## reaction Co(acac)3(g) + Si2H6(g) → CoSi2(s) + 2 CH3CCH(g) + 3 CH2CO(g) + 3 CO(g) + 13/2 H2(g), acac: acetylacetonate
ωB97M-V with measured sublimation enthalpies and rev-vdW-DF2's formation energy of the solid results
remark: this method missed its lab check
ΔrH(298 K): 8.94 eV

## the reaction TiF4(g) + 4 SiH3N(CH3)2(g) → TiSi2(s) + 4 CH3NCH2(g) + 2 SiF2(g) + 8 H2(g)
ωB97M-V with measured sublimation enthalpies and rev-vdW-DF2's formation energy of the solid results
remark: this method missed its lab check
ΔrH(298 K): 6.18 eV